DFT results

Calculations on AsCa2Cl3Eu (space group P4/mmm) with r2SCAN+rVV10 yield a permittivity at 633 nm (ε1) of 5.4 and a permittivity at 633 nm (ε2) of 1.1.